DFT results

Fr2GeTe3O12 in R-3m by r2SCAN meta-GGA => n(Te 5p) per atom summed over filled states 1.3, centroid of the occupied Te 5p PDOS (E_VBM = 0) -5.89 eV, n(O 2p) per atom summed over filled states 5.0, centroid of the occupied O 2p PDOS (E_VBM = 0) -2.46 eV
Sc3CoP2 in Pnma by r2SCAN meta-GGA => bulk modulus 116 GPa
TiPdPt14 in P4/mmm by r2SCAN meta-GGA => Ti 3d projected DOS at the Fermi level (states/eV per Ti atom) 0.39, Pd 4d projected DOS at the Fermi level (states/eV per Pd atom) 1.19, Pt 5d projected DOS at the Fermi level (states/eV per Pt atom) 1.30
Ca6Ga2Ge in Immm by r2SCAN meta-GGA => Ga–Ga nearest-neighbor distance 2.50 angstrom, Ca–Ga nearest-neighbor distance 3.06 angstrom, Ca–Ge nearest-neighbor distance 3.17 angstrom
Zr3GeN2 in P6_3/mmc by r2SCAN meta-GGA => imaginary part of the dielectric constant due to interband transitions at 3 eV 8.8, imaginary part of the dielectric constant due to interband transitions at 5 eV 5.1
CaNi5As3 in Cmcm by r2SCAN meta-GGA => unscreened plasma frequency 2.45 eV, √⟨v_F²⟩ 2.65 ×10⁵ m/s, product of resistivity and mean free path 23.9 ×10⁻¹⁶ Ω m², lowest Drude plasma frequency 2.03 eV, Drude plasma energy (maximum over directions) 2.91 eV, electrical resistivity times electron mean free path (ρ·λ) for transport along the best axis 18.4 ×10⁻¹⁶ Ω m²
PtAu7 in Fm-3m by r2SCAN meta-GGA => elastic shear modulus 26.9 GPa, modulus of elasticity 76.5 GPa, Poisson's ratio ν 0.42, mass density 19 g/cm^3, modulus of hydrostatic compression 168 GPa, elastic anisotropy (universal index) 0.79
K2Ca2IrO6 in C2/m by r2SCAN meta-GGA => energy separation to the next valence band of the same spin 0.00 eV
C24H24N2O2 in P-1 by r²SCAN+rVV10 shifted to the HSE06 gap => static refractive index n(0) 1.86, optical dielectric constant 3.44, refractive index at a wavelength of 589 nm 2.08, double refraction at long wavelengths 0.464, birefringence (λ = 589 nm) 0.935, direct-transition absorption onset at α = 1 × 10⁴ cm⁻¹ 1.98 eV
Y7In3N2 in Cmmm by r2SCAN meta-GGA => unscreened plasma frequency 2.10 eV, √⟨v_F²⟩ 3.15 ×10⁵ m/s, product of resistivity and mean free path 35.9 ×10⁻¹⁶ Ω m², lowest Drude plasma frequency 1.90 eV, Drude plasma energy (maximum over directions) 2.36 eV, electrical resistivity times electron mean free path (ρ·λ) for transport along the best axis 29.6 ×10⁻¹⁶ Ω m²
La4PdSn8 in Pmm2 by r2SCAN meta-GGA => unscreened plasma frequency 3.25 eV, √⟨v_F²⟩ 5.77 ×10⁵ m/s, product of resistivity and mean free path 28.9 ×10⁻¹⁶ Ω m², lowest Drude plasma frequency 1.41 eV, Drude plasma energy (maximum over directions) 4.07 eV, electrical resistivity times electron mean free path (ρ·λ) for transport along the best axis 18.7 ×10⁻¹⁶ Ω m²
Ca2PtSi2 in C2/m by r2SCAN meta-GGA => g(E_F) 0.34 per eV per atom
ThRh2Si2 in I4/mmm by r2SCAN meta-GGA => bulk modulus 177 GPa
C6H16F2N4O2 in P1 by r²SCAN+rVV10 => m*_DOS (electrons) 15 m0, effective density of states in the conduction band at room temperature 1.4e+21 per cm³, CB1–CB2 separation 0.13 eV, m_h 43 m0, hole density-of-states effective mass 17 m0, effective density of states in the valence band at room temperature 1.8e+21 per cm³
IrPd2Al8 in C2/m by r2SCAN meta-GGA => ΔH_f -0.6 eV per atom
SbSeBr in Pnma by r²SCAN+rVV10 shifted to the HSE06 gap => static refractive index n(0) 2.99, optical dielectric constant 8.91, refractive index at a wavelength of 589 nm 3.46, double refraction at long wavelengths 0.390, birefringence (λ = 589 nm) 0.536, direct-transition absorption onset at α = 1 × 10⁴ cm⁻¹ 2.26 eV
Cu2ZnSiSe2S2 in C2 by r2SCAN meta-GGA => r2SCAN-calculated gap in the absence of spin-orbit effects 1.24 eV
Y11Cu4Al9 in Cmmm by r2SCAN meta-GGA => g(E_F) 0.62 per eV per atom
CsNaSbCl6 in P312 by r²SCAN+rVV10 => magnetization M 0.0 μB per atom
Pd3Zn5 in Cmmm by r2SCAN meta-GGA => second-order elastic constant C11 180 GPa, second-order elastic constant C12 133 GPa, second-order elastic constant C13 112 GPa, second-order elastic constant C22 178 GPa, second-order elastic constant C23 119 GPa, second-order elastic constant C33 187 GPa
RbAgPtF6 in P312 by r2SCAN meta-GGA => ΔH_f -1.9 eV per atom
C20H14O2S2 in C2/c by r²SCAN+rVV10 => mean Bader atomic volume of carbon 10.3 Å³, mean Bader atomic volume of hydrogen 6.6 Å³, mean Bader atomic volume of oxygen 16.4 Å³, mean Bader atomic volume of sulfur 21.8 Å³
Cs2MnSnTe4 in Fddd by r²SCAN+rVV10 shifted to the HSE06 gap => RI at 589 nm (along a) 2.99, refractive index at 589 nm for light polarized along b 2.70, RI at 589 nm (along c) 3.09
(H3O)Na3(UO2)2(SeO3)4·H2O in P-1 by HSE06 hybrid DFT => calculated smallest direct band-gap energy E_g,dir 3.89 eV, calculated band gap including spin-orbit coupling 3.67 eV, calculated direct band gap with SOC 3.68 eV
KAuPuSe3 in Cmcm by r²SCAN+rVV10 => magnetization M 0.0 μB per atom
PuH2CP2O6 in C2/m by r2SCAN meta-GGA => ratio of bulk modulus to shear modulus 1.52, v_l 4.32 km s⁻¹, shear-wave speed c_s 2.56 km s⁻¹, mean sound speed 2.83 km s⁻¹, T_D 371 K, minimum phonon thermal conductivity 1.0 W/m-K
GeIrSe in P2_1/c by r2SCAN meta-GGA => elastic shear modulus 89.9 GPa, modulus of elasticity 224 GPa, Poisson's ratio ν 0.24, mass density 10.5 g/cm^3, modulus of hydrostatic compression 144 GPa, elastic anisotropy (universal index) 0.35
Co2O3F in Cmce by r²SCAN+U => bulk modulus 192 GPa
YCrS3 in Pnma by HSE06 hybrid DFT => calculated smallest direct band-gap energy E_g,dir 1.16 eV
K2CaPaSe4 in P2/m by r²SCAN+rVV10 => m_e* along b 2.7 m0, effective electron mass at 19° to the [101] direction 9.5 m0, effective electron mass at 14° to the [10−1] direction 30 m0
ordered Hf2.5Zr0.5C2 in C2/m by r2SCAN meta-GGA => Hf–C nearest-neighbor distance 2.24 angstrom, Zr–C nearest-neighbor distance 2.35 angstrom
Fe7Co in Cmmm by r2SCAN meta-GGA => volume dependence of the magnetic moment, ∂ln m/∂ln V 0.49, modulus of hydrostatic compression 187 GPa